First-principles data

Within DFT (r2SCAN), iron monoaluminide [P4/mmm] is found to have a ρ of 5.45 g/cm3, a cohesion energy of 4.33 eV/atom and a DOS at the Fermi level of 0.501 per eV per atom. Experiment gives FeAl (Pm-3m) a density of 5.6 g/cm³.

Within DFT (r2SCAN), sodium hexafluorostannate [P4₂/mnm] is found to have a ρ of 3.61 g/cm3, a formation energy with respect to competing phases of -61 meV atom⁻¹ and a cohesion energy of 4.13 eV/atom. Experiment gives Na2SnF6 (tetragonal) a density of 3.64 g/cm³.

Within DFT (r2SCAN), Br₃KV [P6₃/mmc] is found to have a ρ of 3.70 g/cm3, a formation energy with respect to competing phases of 3 meV atom⁻¹ and a cohesion energy of 3.48 eV/atom.

Within DFT (r2SCAN), Cu₈Ga₉Sr₂ [R3̄m] is found to have a ρ of 7.17 g/cm3, a cohesion energy of 3.36 eV/atom and a DOS at the Fermi level of 0.31 per eV per atom.

Mn₅O₁₂W [Cmmm] was studied in DFT (r2SCAN), where its ρ equals 6.08 g/cm3, its formation energy with respect to competing phases equals 25 meV atom⁻¹, its cohesion energy equals 5.31 eV/atom and its DOS at the Fermi level equals 0.14 per eV per atom.

BF₈Nb [Cmcm] was studied in DFT (r2SCAN), where its ρ equals 3.06 g/cm3, its formation energy with respect to competing phases equals 39 meV atom⁻¹ and its cohesion energy equals 5.13 eV/atom.

Within DFT (PBE), AsMgNa₅Si [P3̄m1] is found to have a ρ of 2.05 g/cm3, a cohesion energy of 2.02 eV/atom and a DOS at the Fermi level of 0.00 per eV per atom.

YBS3 [R-3c] was studied in DFT (r2SCAN), where its ρ equals 2.95 g/cm3, its formation energy with respect to competing phases equals 70 meV atom⁻¹ and its cohesion energy equals 5.22 eV/atom.

AgPt₃Zn₄ [I4/mmm] was studied in DFT (r2SCAN), where its ρ equals 13.76 g/cm3, its formation energy with respect to competing phases equals 25 meV atom⁻¹, its cohesion energy equals 3.71 eV/atom and its DOS at the Fermi level equals 0.20 per eV per atom.

Within r²SCAN+rVV10, BrITh [P6₃/mmc] is found to have a ρ of 7.30 g/cm3, a formation energy with respect to competing phases of 16 meV atom⁻¹, a cohesion energy of 4.53 eV/atom and a DOS at the Fermi level of 0.31 per eV per atom.

Within DFT (PBE), α-tin monoxide [P4/nmm] is found to have a ρ of 5.90 g/cm3, a formation energy with respect to competing phases of -13 meV atom⁻¹ and a cohesion energy of 4.41 eV/atom. Measurements on it find a density of 6.446 g/cm³ (tetragonal, 273 K) and a cohesive energy of 4.3188 eV per atom (tetragonal, 0 K).

Within DFT (PBE), BaPt [Pm3̄m] is found to have a ρ of 9.68 g/cm3, a formation energy with respect to competing phases of 117 meV atom⁻¹, a cohesion energy of 4.39 eV/atom and a DOS at the Fermi level of 0.02 per eV per atom.